Formula & Case & Functional & Remark & Quadrupole coupling C_Q of ¹⁷O [MHz] \\
\hline
amorphous InGaZnO$_4$ cooled from the melt at 270 K/ps & O atom (bonded to 2 In and 2 Ga at 1.88 to 2.55 Å), defect-free, melt-quenched sample 3 & r²SCAN with semicore states & such values missed their lab check; a learned potential made the glass & 3.30 \\